Calculated properties

## β-Si3N4 (P63/m), B on Si's site next to Ti on Si's site, charge -1, atom: Ti with 5 N at 1.85 to 2.77 Å, part of the defect
PBEsol ΔSCF on r2SCAN geometries results
remark: such values missed their lab check, which had only other elements
Ti 2p core-level binding energy shift relative to substitutional Ti on the Si site in charge state 0: -0.59 eV

## rutile (titanium dioxide), Ta on the Ti site (Ta(Ti)), charge +1, atom: Ti with 6 O at 1.94 to 1.99 Å, 4.6 Å from the defect
r2SCAN ΔSCF results
remark: such values missed their lab check, which had only other elements
ΔBE(Ti 2p) vs. defect-free bulk: -0.02 eV
initial-state contribution to the Ti 2p core-level shift relative to the perfect crystal: -0.03 eV
final-state term of the Ti 2p CLS (referenced to the defect-free bulk): 0.01 eV